Simulation summary

We ran r2SCAN on surface V_Si on Hf2Si(101) (CuAl2 prototype, Hf/Si termination) (ideal bulk truncation, energetically most favorable termination) (remark: not checked against measurements; uses lower magnetic states in which it wasn't relaxed; this ideal face wouldn't be stable in equilibrium) and found that its effective formation energy at 300 °C relative to the stoichiometric bulk crystal is 1.58 eV. When Mo-Si divacancy in Mo3Si (Pm-3n) is calculated with r2SCAN (remark: this method missed its lab check on diffusion in compounds), the effective defect formation energy in the stoichiometric compound at 300 °C is 5.19 eV. We ran RPBE on the Ti vacancy on Al-terminated L10 TiAl(111) (ideal bulk truncation, energetically most favorable termination) (remark: not checked against measurements; its lowest form is 2 × Al vacancy plus Al on Ti's site plus Al adatom; may include the magnetism of the slab's underside; uses lower magnetic states in which it wasn't relaxed; this ideal face wouldn't be stable in equilibrium) and found that its effective formation energy at 300 °C relative to the stoichiometric bulk crystal is -0.06 eV. When interstitial Si in TiSi (Pnma) is calculated with r2SCAN (remark: not checked against measurements), the effective defect formation energy in the stoichiometric compound at 300 °C is 4.38 eV. We ran PBEsol on the Ca adatom on Ca/Si-terminated CrB-type CaSi(001) (ideal cut) (remark: not checked against measurements; this ideal face wouldn't be stable in equilibrium) and found that its effective formation energy at 300 °C relative to the stoichiometric bulk crystal is 0.47 eV. When the Al vacancy on Al/Cu-terminated θ-CuAl2(101) (as-cleaved surface cell kept, top atoms shifted to the lowest minimum found) is calculated with r2SCAN (remark: not checked against measurements; its lowest form is Al vacancy plus Al on Cu's site plus Cu on Al's site; this form of the face wouldn't be stable in equilibrium), the effective formation energy at 300 °C relative to the stoichiometric bulk crystal is 0.06 eV. When Pt–vacancy pair on the Al sublattice in trigonal Pt2Al3 (P-3m1) is calculated with r2SCAN (remark: this method missed its lab check on diffusion in compounds; its lowest form is 2 × Al vacancy plus Pt interstitial), the effective defect formation energy in the stoichiometric compound at 300 °C is 4.09 eV. When the Zr adatom on Al-terminated D023 Al3Zr(112) (ideal cut, lowest-energy termination) is calculated with RPBE (remark: not checked against measurements; uses lower magnetic states in which it wasn't relaxed), the effective formation energy at 300 °C relative to the stoichiometric bulk crystal is 1.61 eV.